Simulation summary

adsorbate-free Co (0001) facet, surface Co atom (bonded to 9 Co, and to In of the adsorbate; level with the adsorbate-free surface's top heavy atom; one of 3 alike) beside reacted InMe3 (split into CH3In (on Co) and 2 × CH3 (on Co)), surface concentration Γ = 1.19 nm⁻² by RPBE ΔSCF on r2SCAN+rVV10 geometries (remark: its lab check passed, but had no case like this; other products may be lower; about the mean of a spin-split line) → Co 2p3/2 CLS relative to the substrate component -0.18 eV